Q: What does the study of a defect in HSE06 (with r²SCAN+rVV10's lattice and size correction) give for a Se self-interstitial in monoclinic Sb3 Se6 Y1 in P21/m, No. 11?
A: The HSE06 donor ionization energy is 0.83 eV, the E_A − E_VBM of the defect (HSE06) is 0.46 eV and the depth of the deepest CTL from the closest band edge (HSE06 hybrid functional) is 0.46 eV.

Q: What does the study of a defect in HSE06 (with r²SCAN's lattice and size correction) give for a Nb-for-Zr substitution in polar orthorhombic zirconia?
A: The HSE06 donor ionization energy is 1.81 eV, the E_A − E_VBM of the defect (HSE06) is 4.25 eV and the depth of the deepest CTL from the closest band edge (HSE06 hybrid functional) is 1.81 eV.

Q: What does the study of a defect in HSE06 (with r²SCAN's lattice and size correction) give for a Ti-for-In substitution in orthorhombic Al2 In1 N3 in Cmc21, No. 36?
A: The HSE06 donor ionization energy is 0.52 eV and the depth of the deepest CTL from the closest band edge (HSE06 hybrid functional) is 0.52 eV.

Q: What does a hydrogen-like model (on r²SCAN+rVV10's band mass) give for a Cl-for-Se substitution in rhombohedral ordered ZnTe0.25Se0.75 in R3m, No. 160 (remark: a hydrogen-like estimate)?
A: The HSE06 donor ionization energy is 0.02 eV and the depth of the deepest CTL from the closest band edge (HSE06 hybrid functional) is 0.02 eV.

Task: estimate the the study of a defect in HSE06 (in r²SCAN+rVV10's lattice) result for Ta on Zr's site in ZrSe2 in P-3m1.
Answer: HSE06 donor ionization energy 0.22 eV and depth of the deepest CTL from the closest band edge (HSE06 hybrid functional) 0.22 eV

Q: What does the study of a defect in HSE06 (with r²SCAN+rVV10's lattice and size correction) give for Br on S's site in Bi2Se2S in Pnma?
A: The HSE06 donor ionization energy is 0.03 eV, the E_A − E_VBM of the defect (HSE06) is 1.55 eV and the depth of the deepest CTL from the closest band edge (HSE06 hybrid functional) is 0.03 eV.

Task: estimate the the study of a defect in HSE06 (with r²SCAN's lattice and size correction) result for a Br-for-O substitution in cubic dysprosium oxide (remark: 4f levels left out).
Answer: HSE06 donor ionization energy 0.71 eV, E_A − E_VBM of the defect (HSE06) 5.41 eV and depth of the deepest CTL from the closest band edge (HSE06 hybrid functional) 0.71 eV

Task: estimate the the study of a defect in HSE06 (with r²SCAN's lattice and size correction) result for a Cr-for-Cd substitution in monoclinic Cd1 Mg5 S6 in C2/m, No. 12.
Answer: HSE06 donor ionization energy 1.48 eV, E_A − E_VBM of the defect (HSE06) 2.93 eV and depth of the deepest CTL from the closest band edge (HSE06 hybrid functional) 1.48 eV

Task: estimate the the study of a defect in HSE06 (with r²SCAN's lattice and size correction) result for a F-for-O substitution in monoclinic Ba3 O13 V4 in C2/c, No. 15.
Answer: HSE06 donor ionization energy 1.75 eV and depth of the deepest CTL from the closest band edge (HSE06 hybrid functional) 1.75 eV

Task: estimate the the study of a defect in HSE06 (with r²SCAN's lattice and size correction) result for a Zr-for-Sr substitution in monoclinic Ga6 O14 Sr5 in P21/c, No. 14.
Answer: HSE06 donor ionization energy 1.14 eV and depth of the deepest CTL from the closest band edge (HSE06 hybrid functional) 1.14 eV

Q: What does a hydrogen-like model (on r²SCAN+rVV10's band mass) give for Br on the Se site in trigonal Br2 Se1 Sr2 in P-3m1, No. 164 (remark: a hydrogen-like estimate)?
A: The HSE06 donor ionization energy is 0.17 eV and the depth of the deepest CTL from the closest band edge (HSE06 hybrid functional) is 0.17 eV.

Task: estimate the the study of a defect in HSE06 (with r²SCAN's lattice and size correction) result for As on Cd's site in Cd2ZnTe2Se in Cmc21.
Answer: HSE06 donor ionization energy 0.34 eV, E_A − E_VBM of the defect (HSE06) 1.42 eV and depth of the deepest CTL from the closest band edge (HSE06 hybrid functional) 0.34 eV

Task: estimate the the study of a defect in HSE06 (with r²SCAN+rVV10's lattice and size correction) result for In on the Se site in beta-indium monoselenide.
Answer: HSE06 donor ionization energy 0.30 eV and depth of the deepest CTL from the closest band edge (HSE06 hybrid functional) 0.30 eV

Task: estimate the the study of a defect in HSE06 (with r²SCAN's lattice and size correction) result for a Si-for-Ga substitution in cubic ordered Ga0.875Al0.125P in F-43m, No. 216.
Answer: HSE06 donor ionization energy 0.13 eV and depth of the deepest CTL from the closest band edge (HSE06 hybrid functional) 0.13 eV

Q: What does the study of a defect in HSE06 (with r²SCAN's lattice and size correction) give for a Mn-for-Zn substitution in wurtzite zinc oxide?
A: The HSE06 donor ionization energy is 1.49 eV and the depth of the deepest CTL from the closest band edge (HSE06 hybrid functional) is 1.03 eV.

Task: estimate the a hydrogen-like model (on r²SCAN+rVV10's band mass) result for a Cl-for-S substitution in rhombohedral Al1 Cd1 S1 Sb1 in R3m, No. 160 (remark: a hydrogen-like estimate).
Answer: HSE06 donor ionization energy 0.02 eV and depth of the deepest CTL from the closest band edge (HSE06 hybrid functional) 0.02 eV

Task: estimate the the study of a defect in HSE06 (with r²SCAN+rVV10's lattice and size correction) result for a Ga-for-Ca substitution in orthorhombic Ca2 Cl5 Na1 in Cmcm, No. 63.
Answer: HSE06 donor ionization energy 3.37 eV, E_A − E_VBM of the defect (HSE06) 3.30 eV and depth of the deepest CTL from the closest band edge (HSE06 hybrid functional) 3.30 eV

Q: What does a hydrogen-like model (on r²SCAN+rVV10's band mass) give for interstitial H in Bi4As2Se3 in P-3m1 (remark: a hydrogen-like estimate)?
A: The HSE06 donor ionization energy is 0.00 eV and the depth of the deepest CTL from the closest band edge (HSE06 hybrid functional) is 0.00 eV.

Q: What does the study of a defect in HSE06 (with r²SCAN+rVV10's lattice and size correction) give for Ti on Cd's site in Cd2Ge2As3P in C2?
A: The HSE06 donor ionization energy is 0.39 eV and the depth of the deepest CTL from the closest band edge (HSE06 hybrid functional) is 0.39 eV.

Q: What does the study of a defect in HSE06 (with r²SCAN's lattice and size correction) give for Se on Sn's site in rutile SnO2 in P42/mnm?
A: The HSE06 donor ionization energy is 1.21 eV and the depth of the deepest CTL from the closest band edge (HSE06 hybrid functional) is 1.21 eV.

Task: estimate the a hydrogen-like model (on r²SCAN+rVV10's band mass) result for interstitial Al in Mg4Se3S in R3m (remark: a hydrogen-like estimate).
Answer: HSE06 donor ionization energy 0.07 eV

Q: What does the study of a defect in HSE06 (with r²SCAN's lattice and size correction) give for F at an interstitial site in hexagonal gallium nitride?
A: The HSE06 donor ionization energy is 2.52 eV, the E_A − E_VBM of the defect (HSE06) is 0.68 eV and the depth of the deepest CTL from the closest band edge (HSE06 hybrid functional) is 0.68 eV.

Task: estimate the the study of a defect in HSE06 (with r²SCAN's lattice and size correction) result for a Br-for-S substitution in rhombohedral Cd1 Ga4 P4 S1 in R3m, No. 160.
Answer: HSE06 donor ionization energy 0.20 eV and depth of the deepest CTL from the closest band edge (HSE06 hybrid functional) 0.20 eV

Task: estimate the a hydrogen-like model (on r²SCAN's band mass) result for interstitial H in Y2ScN3 in P-3m1 (remark: a hydrogen-like estimate).
Answer: HSE06 donor ionization energy 0.00 eV and depth of the deepest CTL from the closest band edge (HSE06 hybrid functional) 0.00 eV

Task: estimate the the study of a defect in HSE06 (with r²SCAN+rVV10's lattice and size correction) result for a Sn-for-Bi substitution in monoclinic Bi2 O4 Sr1 in C2/m, No. 12.
Answer: HSE06 donor ionization energy 1.68 eV, E_A − E_VBM of the defect (HSE06) 2.10 eV and depth of the deepest CTL from the closest band edge (HSE06 hybrid functional) 1.68 eV

Task: estimate the the study of a defect in HSE06 (with r²SCAN's lattice and size correction) result for a Ga-for-Si substitution in rankinite (tricalcium disilicate).
Answer: HSE06 donor ionization energy 5.08 eV, E_A − E_VBM of the defect (HSE06) 1.19 eV and depth of the deepest CTL from the closest band edge (HSE06 hybrid functional) 1.19 eV

Q: What does the study of a defect in HSE06 (with r²SCAN+rVV10's lattice and size correction) give for a Cl-for-O substitution in orthorhombic vanadium pentoxide (V2O5) in Pnma, No. 62?
A: The HSE06 donor ionization energy is 1.43 eV and the depth of the deepest CTL from the closest band edge (HSE06 hybrid functional) is 1.43 eV.

Q: What does a hydrogen-like model (on r²SCAN's band mass) give for H at an interstitial site in c-indium oxide (remark: a hydrogen-like estimate)?
A: The HSE06 donor ionization energy is 0.03 eV and the depth of the deepest CTL from the closest band edge (HSE06 hybrid functional) is 0.03 eV.

Q: What does the study of a defect in HSE06 (with r²SCAN+rVV10's lattice and size correction) give for Zn at an interstitial site in orthorhombic Ag2 Ge1 Se1 Te2 in Cmc21, No. 36?
A: The HSE06 donor ionization energy is 0.35 eV and the depth of the deepest CTL from the closest band edge (HSE06 hybrid functional) is 0.32 eV.

Task: estimate the a hydrogen-like model (on r²SCAN's band mass) result for a Si-for-In substitution in orthorhombic ordered In0.5Ga0.5N in Pmc21, No. 26 (remark: a hydrogen-like estimate).
Answer: HSE06 donor ionization energy 0.01 eV and depth of the deepest CTL from the closest band edge (HSE06 hybrid functional) 0.01 eV

Q: What does the study of a defect in HSE06 (with r²SCAN's lattice and size correction) give for a Cr-for-Cu substitution in monoclinic Cu2 Se3 Si1 Te1 Zn1 in Cm, No. 8?
A: The HSE06 donor ionization energy is 0.93 eV and the depth of the deepest CTL from the closest band edge (HSE06 hybrid functional) is 0.47 eV.

Task: estimate the the study of a defect in HSE06 (with r²SCAN's lattice and size correction) result for Na at an interstitial site in triclinic Al3 Ba1 N20 O1 Si9 Sm5 in P1, No. 1 (remark: 4f levels left out).
Answer: HSE06 donor ionization energy 0.72 eV, E_A − E_VBM of the defect (HSE06) 3.32 eV and depth of the deepest CTL from the closest band edge (HSE06 hybrid functional) 0.72 eV